orthorhombic CdO2Sn [No. 74] / PBE+D3(BJ) / mh* (harmonic average over directions) 0.430 m_e
Sn3SSeTe [I4mm], +2% biaxial strain in the (100) plane / GGA-PBE / theoretical Eg 0.0 eV
trigonal Ge2SbScSe5 [No. 156] / rev-vdW-DF2 / atomic volume 24 Å³/atom
tetragonal Ca2Ga3Pb3 [No. 115] / PW91 / density of electronic states g(E) within roughly 0.2 eV on either side of the Fermi level 0.424 states/eV per atom